Li5Cr2H13 (space group C2/m, #12) / r2SCAN / cell volume per atom: 7.9 A^3/atom
Li4NbSe2Cl3 (space group R3m) / r2SCAN+rVV10, harmonic / softest optical mode frequency at the Γ point (r2SCAN, negative for an unstable mode): 54 cm^-1 / highest optical phonon frequency at the Gamma point calculated with r2SCAN without LO/TO splitting: 420 cm^-1 / lowest wavenumber of the cell-doubling phonons calculated with r2SCAN (negative if imaginary): 23 cm^-1 / r2SCAN imaginary soft-mode frequency (most negative value, 0 if none): 0 cm^-1 / highest lattice vibrational frequency from the r2SCAN meta-GGA: 420 cm^-1 / average phonon frequency (r2SCAN): 207 cm^-1
AgFe(SO4)2 (space group C2/m, #12) / r2SCAN+U / cell volume per atom: 12.8 A^3/atom
mixed-valence perovskite CsAuI3, gap: HSE06, wavelength: 589, thickness: 500 / r2SCAN+rVV10 with independent particles and HSE06's gap, at long wavelengths / static refractive index in the independent-particle approximation: 3.40 / IPA birefringence Δn(0) in the static limit: 1.482
TlLu6Sc5O18 (space group Cm, #8) / HSE06 / cell volume per atom: 13.2 A^3/atom
Eu3Pt3SiP2 (space group P-6m2) / r2SCAN / formation energy: -1.24 eV per atom
Fe2Mo2O9 (space group R-3, #148) / r2SCAN+U / magnetization M: 0.00 μB/atom
Fr2CdSnPo4 (space group C2, #5) / the RPA on the volume (on PBEsol's orbitals) / V0 (RPA): 45.36 A^3/atom